Computed values

α-lead(IV) oxide, fluorine substitutional on oxygen (F_O), 1 out of 16 | DFT (LDA) (remark: doubtful: it includes the strain energy of another functional's geometry) | energy of substitution: -1.87 eV
CuGaBr4 (I-4), chlorine substitutional on bromine (Cl_Br), 1 out of 20 | DFT-HSE06 | energy of substitution: -0.29 eV
Sb4SeTe5 (Cm), Br substituting for Te (site 3 of 5), 1 in 15 | r²SCAN+D3(BJ) (remark: doubtful: it includes the strain energy of another functional's geometry) | energy of substitution: -0.45 eV
PtTa2S6 (C2/m), arsenic substitutional on sulfur (As_S) (site 1 of 3), 1 out of 18 | SOGGA (remark: doubtful: it includes the strain energy of another functional's geometry) | energy of substitution: 1.53 eV